α-Al2O3 in R-3c, F on O's site next to Zn on Al's site, charge -1, spin 1/2, about C1 symmetry, nucleus: Al with 5 O at 1.83 to 2.00 Å, 3.27 Å from the atom with the most spin by hybrid DFT (HSE06) (remark: this charge is never the stable one; the isotropic part lacks core polarization) => isotropic component of the aluminum-27 hyperfine interaction 400 MHz, axial part b of the aluminum-27 hyperfine interaction (A∥ = A_iso + 2b) 17.1 MHz
AlN, substitutional Ti impurity at the Al site complexed with a substitutional Zn impurity at the Al site, charge +1, spin 1/2, about Cs symmetry, nucleus: Al with 4 N at 1.87 to 1.90 Å, 1.9 Å from the atom with the most spin, mean of 2 alike by r²SCAN on HSE06 geometries (remark: the isotropic part lacks core polarization) => isotropic component of the aluminum-27 hyperfine interaction -21.1 MHz, axial part b of the aluminum-27 hyperfine interaction (A∥ = A_iso + 2b) 0.62 MHz